[PET-MAD-S 1.6 (machine-learned potential)] SiGe7 (P-43m): Hill shear modulus = 39.52 GPa, Young's modulus (Voigt–Reuss–Hill average) = 98.63 GPa, mixing energy relative to Si and Ge in the Fd-3m structure = 1.223 meV/atom, Hill-averaged Poisson ratio = 0.248, empirically estimated Vickers hardness = 5.968 GPa, longitudinal wave velocity of the polycrystalline aggregate = 4.885 km/s
[r2SCAN meta-GGA] Ga6P3SbAs2 (C2): Hill shear modulus = 49.35 GPa, Young's modulus (Voigt–Reuss–Hill average) = 121.5 GPa, highest zone-center phonon frequency of the computed cell = 353.6 1/cm, alloy formation enthalpy from the P-4m2 parent compounds Ga2PSb and Ga2PAs = 4.936 meV/atom, Hill-averaged Poisson ratio = 0.231, empirically estimated Vickers hardness = 7.452 GPa
[MACE-MPA-0 (machine-learned potential)] Sn2Pb2Cs2O7 (P-3): Hill shear modulus = 11.52 GPa, Young's modulus (Voigt–Reuss–Hill average) = 29.93 GPa, elastic stiffness constant C11 = 60.47 GPa, elastic stiffness constant C12 = 22.94 GPa, elastic stiffness constant C13 = 11.99 GPa, elastic stiffness constant C33 = 28.43 GPa
[DFT (PBE)] cubic TiSrO3: Hill shear modulus = 107.9 GPa, Young's modulus (Voigt–Reuss–Hill average) = 267.2 GPa, elastic stiffness constant C11 = 313.7 GPa, elastic stiffness constant C12 = 98.39 GPa, elastic stiffness constant C44 = 108.0 GPa; vs measured: shear modulus = 116.8 GPa, Young's modulus = 267 GPa, C11 = 318.1 GPa (single crystal, 293 K, ultrasonic), C12 = 102.5 GPa (cubic, single crystal), C44 = 122 GPa (cubic perovskite)
[SevenNet-0+D3(BJ) (machine-learned potential)] PtSnS2Se2 (C2/m): Hill shear modulus = 12.39 GPa, Young's modulus (Voigt–Reuss–Hill average) = 33.20 GPa
[PET-OMAD-S (machine-learned potential)] Ag2InN2I (I-4m2): Hill shear modulus = 24.54 GPa, Young's modulus (Voigt–Reuss–Hill average) = 68.11 GPa, elastic stiffness constant C11 = 165.6 GPa, elastic stiffness constant C12 = 116.8 GPa, elastic stiffness constant C13 = 61.69 GPa, elastic stiffness constant C33 = 127.5 GPa
[PET-MAD-S 1.6 (machine-learned potential)] TaNbCN (Pm): Hill shear modulus = 161.0 GPa, Young's modulus (Voigt–Reuss–Hill average) = 400.1 GPa, Hill-averaged Poisson ratio = 0.242
[SevenNet-l3i5 (machine-learned potential)] GeSn2N4 (I-42d): Hill shear modulus = 63.78 GPa, Young's modulus (Voigt–Reuss–Hill average) = 165.7 GPa, elastic stiffness constant C11 = 208.3 GPa, elastic stiffness constant C12 = 130.5 GPa, elastic stiffness constant C13 = 89.77 GPa, elastic stiffness constant C33 = 206.1 GPa
[SevenNet-l3i5 (machine-learned potential)] HfZrGe2O8 (I-4m2): Hill shear modulus = 83.45 GPa, Young's modulus (Voigt–Reuss–Hill average) = 219.3 GPa, elastic stiffness constant C11 = 344.6 GPa, elastic stiffness constant C12 = 74.64 GPa, elastic stiffness constant C13 = 134.5 GPa, elastic stiffness constant C33 = 421.2 GPa
[PET-OMat-S (machine-learned potential)] Sc4GaInN6 (Cm): Hill shear modulus = 61.34 GPa, Young's modulus (Voigt–Reuss–Hill average) = 160.8 GPa, highest zone-center phonon frequency of the computed cell = 645.0 1/cm, Hill-averaged Poisson ratio = 0.311, longitudinal wave velocity of the polycrystalline aggregate = 6.981 km/s, transverse wave speed c_T in a polycrystalline solid = 3.659 km/s
[PET-OMat-S+D3(BJ) (machine-learned potential)] MoCaO4 (I4_1/a): Hill shear modulus = 35.17 GPa, Young's modulus (Voigt–Reuss–Hill average) = 92.02 GPa, elastic stiffness constant C11 = 138.0 GPa, elastic stiffness constant C12 = 65.10 GPa, elastic stiffness constant C13 = 48.75 GPa, elastic stiffness constant C33 = 122.8 GPa; vs measured: shear modulus = 39.9 GPa (powellite, single crystal, 298 K, isotropic average), Young's modulus = 103 GPa, C11 = 145 GPa (tetragonal, single crystal, 298 K), C12 = 64.8 GPa (single crystal, 293 K), C13 = 44.6 GPa (single crystal), C33 = 126 GPa (single crystal, 293 K)
[SevenNet-0 (machine-learned potential)] Hg2Cd10SeSTe10 (P1): Hill shear modulus = 9.77 GPa, Young's modulus (Voigt–Reuss–Hill average) = 26.86 GPa, highest zone-center phonon frequency of the computed cell = 212.7 1/cm, alloy formation enthalpy from the Cm parent compounds Cd5HgSeTe5 and Cd5HgSTe5 = -0.356 meV/atom
[DFT (PBEsol)] GaLiSeS (Cm): Hill shear modulus = 16.13 GPa, Young's modulus (Voigt–Reuss–Hill average) = 42.63 GPa, highest zone-center phonon frequency of the computed cell = 498.0 1/cm, alloy formation enthalpy from the R3m parent compounds LiGaS2 and LiGaSe2 = 3.717 meV/atom, Hill-averaged Poisson ratio = 0.322, longitudinal wave velocity of the polycrystalline aggregate = 4.112 km/s
[MACE-MPA-0+D3(BJ) (machine-learned potential)] Zn3CdS3Se (Cm): Hill shear modulus = 23.74 GPa, Young's modulus (Voigt–Reuss–Hill average) = 63.84 GPa, Hill-averaged Poisson ratio = 0.345
[SevenNet-l3i5 (machine-learned potential)] TiZrSrBaO6 (F-43m): Hill shear modulus = 79.82 GPa, Young's modulus (Voigt–Reuss–Hill average) = 205.0 GPa, highest zone-center phonon frequency of the computed cell = 788.9 1/cm, Hill-averaged Poisson ratio = 0.284, longitudinal wave velocity of the polycrystalline aggregate = 6.928 km/s, transverse wave speed c_T in a polycrystalline solid = 3.803 km/s
[PET-MAD-S 1.6+D3(BJ) (machine-learned potential)] Sc5GaN6 (C2/m): Hill shear modulus = 156.8 GPa, Young's modulus (Voigt–Reuss–Hill average) = 376.8 GPa
[MACE-MPA-0 (machine-learned potential)] MgScGaO4 (R3m): Hill shear modulus = 63.46 GPa, Young's modulus (Voigt–Reuss–Hill average) = 167.3 GPa, elastic stiffness constant C11 = 241.7 GPa, elastic stiffness constant C12 = 124.1 GPa, elastic stiffness constant C13 = 104.9 GPa, elastic stiffness constant C33 = 229.8 GPa
[Stillinger-Weber (force field)] Cd2TeS (P-4m2): Hill shear modulus = 26.37 GPa, Young's modulus (Voigt–Reuss–Hill average) = 67.06 GPa, alloy formation enthalpy from the F-43m parent compounds CdTe and CdS = 37.15 meV/atom, Hill-averaged Poisson ratio = 0.272, longitudinal wave velocity of the polycrystalline aggregate = 3.917 km/s, transverse wave speed c_T in a polycrystalline solid = 2.194 km/s
[SevenNet-0 (machine-learned potential)] Ti2ZrHf3N6 (C2/m): Hill shear modulus = 108.4 GPa, Young's modulus (Voigt–Reuss–Hill average) = 289.1 GPa, Hill-averaged Poisson ratio = 0.334, longitudinal wave velocity of the polycrystalline aggregate = 6.606 km/s, transverse wave speed c_T in a polycrystalline solid = 3.300 km/s, Debye temperature Θ_D from the average sound velocity = 492.4 K
[DFT (PBEsol)] Mg6SiSnGe (Imm2): Hill shear modulus = 38.99 GPa, Young's modulus (Voigt–Reuss–Hill average) = 93.14 GPa, highest zone-center phonon frequency of the computed cell = 298.0 1/cm, alloy formation enthalpy from the Immm parent compounds Mg6SiGe2 and Mg6SiSn2 = 6.252 meV/atom, Hill-averaged Poisson ratio = 0.194, longitudinal wave velocity of the polycrystalline aggregate = 5.876 km/s
[MACE-MPA-0 (machine-learned potential)] BeMgO2 (Cm): Hill shear modulus = 61.95 GPa, Young's modulus (Voigt–Reuss–Hill average) = 162.7 GPa, highest zone-center phonon frequency of the computed cell = 792.5 1/cm, alloy formation enthalpy from the P63mc parent compounds BeO and MgO = 145.5 meV/atom, Hill-averaged Poisson ratio = 0.313, longitudinal wave velocity of the polycrystalline aggregate = 8.934 km/s
[GFN1-xTB (tight binding)] SiGe (Pmma): Hill shear modulus = 39.24 GPa, Young's modulus (Voigt–Reuss–Hill average) = 100.7 GPa
[PET-OMat-S+D3(BJ) (machine-learned potential)] GaIn2Se3 (Cm): Hill shear modulus = 16.00 GPa, Young's modulus (Voigt–Reuss–Hill average) = 40.51 GPa, Hill-averaged Poisson ratio = 0.266
[DFT (PBEsol)] Al2InAs2Sb (P3m1): Hill shear modulus = 27.60 GPa, Young's modulus (Voigt–Reuss–Hill average) = 71.36 GPa, elastic stiffness constant C11 = 95.25 GPa, elastic stiffness constant C12 = 38.88 GPa, elastic stiffness constant C13 = 33.57 GPa
[MACE-MPA-0+D3(BJ) (machine-learned potential)] Sn3MgO4 (Amm2): Hill shear modulus = 18.19 GPa, Young's modulus (Voigt–Reuss–Hill average) = 47.81 GPa
[MACE-MPA-0+D3(BJ) (machine-learned potential)] SnZrS4 (P2/m): Hill shear modulus = 24.40 GPa, Young's modulus (Voigt–Reuss–Hill average) = 62.42 GPa, Hill-averaged Poisson ratio = 0.279
[PET-OMat-S (machine-learned potential)] GaInNSb (P3m1): Hill shear modulus = 18.02 GPa, Young's modulus (Voigt–Reuss–Hill average) = 49.36 GPa, elastic stiffness constant C11 = 90.39 GPa, elastic stiffness constant C12 = 57.00 GPa, elastic stiffness constant C13 = 39.66 GPa, elastic stiffness constant C33 = 116.2 GPa
[PET-OMat-S (machine-learned potential)] In4Ga3BAl2Sb10 (C2): Hill shear modulus = 24.08 GPa, Young's modulus (Voigt–Reuss–Hill average) = 61.16 GPa, highest zone-center phonon frequency of the computed cell = 442.7 1/cm, alloy formation enthalpy from the C2221 parent compounds In2Ga2AlSb5 and In2B2AlSb5 = 1.230 meV/atom, Hill-averaged Poisson ratio = 0.270, empirically estimated Vickers hardness = 3.637 GPa
[DFT (PBEsol)] AlBi2ScO6 (R3): Hill shear modulus = 61.07 GPa, Young's modulus (Voigt–Reuss–Hill average) = 156.9 GPa, elastic stiffness constant C11 = 247.5 GPa, elastic stiffness constant C12 = 124.7 GPa
[SevenNet-0 (machine-learned potential)] GaAl3Cd2S8 (C2): Hill shear modulus = 19.96 GPa, Young's modulus (Voigt–Reuss–Hill average) = 50.48 GPa, highest zone-center phonon frequency of the computed cell = 417.9 1/cm, alloy formation enthalpy from the I-4 parent compounds CdGa2S4 and CdAl2S4 = 0.386 meV/atom, Hill-averaged Poisson ratio = 0.265, longitudinal wave velocity of the polycrystalline aggregate = 4.416 km/s
[MACE-MPA-0 (machine-learned potential)] Ga3In2As5 (C2): Hill shear modulus = 25.21 GPa, Young's modulus (Voigt–Reuss–Hill average) = 65.77 GPa, Hill-averaged Poisson ratio = 0.304, empirically estimated Vickers hardness = 3.807 GPa, longitudinal wave velocity of the polycrystalline aggregate = 4.160 km/s, transverse wave speed c_T in a polycrystalline solid = 2.206 km/s
[PET-MAD-S 1.6+D3(BJ) (machine-learned potential)] LaCsNF (R3m): Hill shear modulus = 25.84 GPa, Young's modulus (Voigt–Reuss–Hill average) = 66.70 GPa, elastic stiffness constant C11 = 109.8 GPa, elastic stiffness constant C12 = 40.40 GPa, elastic stiffness constant C13 = 29.49 GPa, elastic stiffness constant C33 = 72.27 GPa